DFT results

## omega-titanium, (11-20) slab, 9.1 Å slab
EAM (force field) results
E$_{surf}$: 1.17 J/m^2
measured: Ti (phase not stated): mean surface energy 1.69 J/m² (at the melting point)

## ZrTiO$_4$ (zirconium titanate) [No. 26], neutral missing oxygen atom (v$_\text{O}$) (next to 2 Zr), vs. pure elements, 24 atoms/cell
GGA-PBEsol results
formation energy: 6.38 eV

## Ni-Cu-Zn compound NiCuZn$_2$ [No. 47], -2.4% biaxial strain in the (010) plane, {001} in the parent tetragonal cell
r²SCAN results
N(E) within ~0.4 eV of E$_F$: 0.365 states/eV per atom

## CoNiPt6Si8 [Cm]
revTPSS results
remark: doubtful: it includes the strain energy of another functional's geometry
formation enthalpy: -0.68 eV per atom